Simulation summary

A N_{O}-Zn_{Ga} pair in indium gallium zinc oxide (InGaZnO4) in P2/m (Ga and Zn ordered in rows, charge +3, C1 symmetry, local vibrational mode: the highest of 3) was studied in RPBE at r2SCAN's lattice (remark: its lab check passed, but had no case like this), where its harmonic wavenumber equals 1056 cm-1.

Within r2SCAN+rVV10, pyrrole adsorbed on bare Mo(110) (molecularly adsorbed at 0.89 per nm²) (remark: this method missed its lab check) is found to have an adsorption energy (negative if bound) of -2.49 eV.

Within DD-r2SCAN, F_{i} in low quartz (silicon(IV) oxide) (global-minimum configuration found for each charge state) (remark: not checked against measurements) is found to have a relaxation volume (charge -1, Fermi level at the valence band top) of 25.2 Å³, a relaxation volume (charge -1, Fermi level at the conduction band bottom) of 4.5 Å³, a slope of the formation energy with tensile biaxial strain in the (001) plane (charge -1, Fermi level at the valence band top) of -105 meV/%, a slope of the formation energy with tensile strain under uniaxial stress along [100] (charge -1, Fermi level at the valence band top, minimum over orientations) of -88 meV/% and a slope of the formation energy with tensile strain under uniaxial stress along [100] (charge -1, Fermi level at the valence band top, maximum over orientations) of -22 meV/%.

Within PBEsol on rescaled r2SCAN geometries, O migration by the interstitial mechanism in Ru in P63/mmc (remark: the same calculation in r2SCAN missed its lab check on diffusivities; reaching this path from the most stable site may cost more) is found to have a migration barrier for diffusion along [001] (without zero-point energy) of 1.07 eV and a migration barrier for diffusion along [001] (with zero-point energy from r2SCAN) of 1.04 eV.

A Zn atom (bonded to 4 O; 2.19 Å from the defect) at an O vacancy (charge +2; the missing O was bonded to 3 In and 2 Zn; nearest metals Zn at 2.2 Å, In at 2.4 Å, In at 2.4 Å, Zn at 2.4 Å and In at 2.6 Å) in a-InZnO (In:Zn = 1:2) was studied in DFT (r2SCAN) (remark: not checked against measurements; a learned potential made the glass; without the cell's charged background, about 0.2 eV higher per unit of positive charge; with the core hole its sign may differ), where its initial-state Zn 1s binding-energy shift (relative to its element's mean in the defect-free film) equals 0.02 eV and its initial-state Zn 1s binding-energy shift (relative to the same atom without the defect) equals 0.18 eV.

Within r2SCAN+rVV10//rev-vdW-DF2, the (111) surface plane of rhodium silicide (Rh2Si) in Pnma (outer planes as cut: Rh/Rh/Rh/Rh at depths of 0.0/0.1/0.3/0.5 Å, axes: 5.5 × 3.9 × 7.4 Å) (remark: not checked against measurements) is found to have a surface energy (at mid-range chemical potentials) of 2.71 J/m².

The reaction O-H* + Hf(OtBu)4 → O-Hf(OtBu)3* + tBuOH (Hf(OtBu)4 = tetrakis(tert-butoxo)hafnium) at a full inhibitor layer of butylphosphonic acid (bound by BuPO3H2 + OH* → PC4H10O3* + H2O; 3.3 per nm²), less one molecule per cell, on amorphous HfO2 with 6.7 OH per 100 Å² of surface (surface cell area 1.19 nm²) was studied in HSE06-D3(BJ)//r2SCAN+rVV10 (remark: not checked against measurements; a surface atom is drawn up, over an unknown barrier; an unconfirmed saddle; one patch of a glass that a learned potential made), where its transition-state energy (relative to the separated reactants) equals -0.34 eV and its shift of the transition-state energy by the inhibitor (inhibited less uninhibited surface, each at its best site) equals 1.79 eV.

Within PBEsol at r2SCAN's lattice, a C_{Al}-Zr_{Al} pair in α-aluminum(III) oxide (defect charge +2, C3 point symmetry) is found to have a mean distance from C to 3 O neighbours (for the defect's C) of 1.302 Å.